Simulation summary

With HSE06, we obtain for Sc₆Sn₂As (#189) an average DOS within approximately ±0.2 eV of the Fermi level of 0.646 states/eV per atom.
Calculations on HfTiZr4Ga4 (P4/m) with rVV10 yield an average DOS within approximately ±0.2 eV of the Fermi level of 1.080 states/eV per atom, a spin polarization near the Fermi level of -1.19 % and a largest atomic spin magnetic moment of 0.761 μ_B.
With r²SCAN, we obtain for Zn₄CdS₄Te (#87) an average DOS within approximately ±0.2 eV of the Fermi level of 0.134 states/eV per atom.
Calculations on Sc₂PtGa (#123) with GGA-PBEsol yield an average DOS within approximately ±0.2 eV of the Fermi level of 0.475 states/eV per atom, a mean carrier speed at the Fermi energy of 4.798 10⁵ m/s, a νH of 0.315, a polycrystalline P-wave velocity of 4.592 km s⁻¹, a shear sound speed (polycrystalline) of 2.388 km s⁻¹ and a θD^el of 305.1 K.
Calculations on CaCu4In (F-43m) (at 4 GPa) with r²SCAN yield an average DOS within approximately ±0.2 eV of the Fermi level of 0.425 states/eV per atom.
Calculations on AuMnO₂ (#166) with mBEEF yield an average DOS within approximately ±0.2 eV of the Fermi level of 0.429 states/eV per atom, a mean carrier speed at the Fermi energy of 2.506 10⁵ m/s, a spin polarization near the Fermi level of 99.99 % and a largest atomic spin magnetic moment of 3.940 μ_B.
Calculations on Tl₂MoBr₅I (#107) with mBEEF yield an average DOS within approximately ±0.2 eV of the Fermi level of 0.249 states/eV per atom, a spin polarization near the Fermi level of 99.99 % and a largest atomic spin magnetic moment of 1.782 μ_B.
With GGA-PBEsol, we obtain for RhCo₅Ni₄ (#156) (under biaxial strain of -2.25% in the (0001) plane, other dimensions fixed) an average DOS within approximately ±0.2 eV of the Fermi level of 1.076 states/eV per atom, a spin polarization near the Fermi level of -53.15 %, a largest atomic spin magnetic moment of 1.713 μ_B, a total energy per atom referenced to zero strain of 22.22 meV/atom and a direction-averaged in-plane stress σip (positive for tension) of -15.16 GPa.
Calculations on TaNbCo₃Al₃ (#99) (+1% biaxial strain parallel to (001)) with GGA-PBEsol yield an average DOS within approximately ±0.2 eV of the Fermi level of 0.839 states/eV per atom, a total energy per atom referenced to zero strain of 1.489 meV/atom and a direction-averaged in-plane stress σip (positive for tension) of 1.928 GPa.
With r²SCAN, we obtain for MgCd₃Ga₅ (#42) an average DOS within approximately ±0.2 eV of the Fermi level of 0.346 states/eV per atom.
Calculations on CaLaIr₄As₄ (#123) with LAK yield an average DOS within approximately ±0.2 eV of the Fermi level of 0.427 states/eV per atom.
With GGA-PBEsol, we obtain for Ca₂Fe₂Ge₂C (#12) an average DOS within approximately ±0.2 eV of the Fermi level of 0.459 states/eV per atom.
Calculations on NiIn₄ (#229) with TPSS (remark: doubtful) yield an average DOS within approximately ±0.2 eV of the Fermi level of 0.545 states/eV per atom.
Calculations on CsCl-type PdCu with GGA-PBEsol yield an average DOS within approximately ±0.2 eV of the Fermi level of 1.003 states/eV per atom, a mean carrier speed at the Fermi energy of 3.056 10⁵ m/s, a G_VRH of 53.20 GPa, a Hill-averaged Young's modulus of 145.6 GPa, a second-order elastic constant C11 of 208.2 GPa and a second-order elastic constant C12 of 172.2 GPa.
Calculations on AlB2-type titanium diboride (#191) with WC yield an average DOS within approximately ±0.2 eV of the Fermi level of 0.140 states/eV per atom.
With LDA, we obtain for GaAl₃AsSb₃ (#156) (remark: doubtful: the k-mesh, or the interpolation on it, may be too coarse) an average DOS within approximately ±0.2 eV of the Fermi level of 0.038 states/eV per atom.